Simulation summary

Formula, Symmetry, Case, Functional, Remark, Result
L12 TiCo₃, Pm-3m, "-3.6% biaxial strain in the (111) plane, other dimensions held", PBEsol, "doubtful: the cells may be in different spin or electronic states, so their differences needn't come from the stated change", energy difference ΔE with respect to the unstrained lattice 34.16 meV/atom; ⟨σ_∥⟩ (tension positive) -20.58 GPa
CuAgIn₂Se₂Te₂, P1, +2.25% shear strain between [010] and [100], MACE-MPA-0 (machine-learned potential), -, energy difference ΔE with respect to the unstrained lattice 1.028 meV/atom; shear stress component 0.487 GPa
Mg₂CaBN₃, P6₃/mmc, -1.5% biaxial strain in the (0001) plane, LAK, -, energy difference ΔE with respect to the unstrained lattice 4.392 meV/atom; ⟨σ_∥⟩ (tension positive) -3.102 GPa
AlBNP, P3m1, "+1.5% biaxial strain in the (0001) plane, other dimensions held", r2SCAN, -, energy difference ΔE with respect to the unstrained lattice 7.160 meV/atom; ⟨σ_∥⟩ (tension positive) 6.673 GPa
Sb2S3, P21/c, +0.8% biaxial strain in the (010) plane, rVV10, -, energy difference ΔE with respect to the unstrained lattice 0.688 meV/atom; ⟨σ_∥⟩ (tension positive) 0.516 GPa
SrAgO2, C2/m, -1.2% uniaxial strain along [001], r²SCAN+D3(BJ), -, energy difference ΔE with respect to the unstrained lattice 0.619 meV/atom; applied uniaxial stress (σ > 0 for tension) -1.082 GPa
InAlPAs, P3m1, -4.5% uniaxial strain along [1-100], PBEsol, -, energy difference ΔE with respect to the unstrained lattice 14.62 meV/atom; applied uniaxial stress (σ > 0 for tension) -4.156 GPa
delta-Al₃Ni₂, -, -3% uniaxial strain along [11-20], MEAM (force field), -, energy difference ΔE with respect to the unstrained lattice 6.549 meV/atom; applied uniaxial stress (σ > 0 for tension) -4.997 GPa
delafossite CuAlO2, R-3m, -2% biaxial strain in the (11-20) plane, r2SCAN, -, energy difference ΔE with respect to the unstrained lattice 13.71 meV/atom; ⟨σ_∥⟩ (tension positive) -11.04 GPa
Si₂GeSn, Fmm2, +1.5% uniaxial strain along [001], PBE0, "doubtful: the k-mesh, or the interpolation on it, may be too coarse", energy difference ΔE with respect to the unstrained lattice 1.954 meV/atom; applied uniaxial stress (σ > 0 for tension) 1.947 GPa
rhombohedral BaTiO₃, -, +2% biaxial strain in the (10-10) plane, vdW-DF-C09, -, energy difference ΔE with respect to the unstrained lattice 7.829 meV/atom; ⟨σ_∥⟩ (tension positive) 4.680 GPa
2H-SnS₂, -, +3% shear strain between [11-20] and [1-100], r²SCAN+D3(BJ), -, energy difference ΔE with respect to the unstrained lattice 3.244 meV/atom; shear stress component 1.508 GPa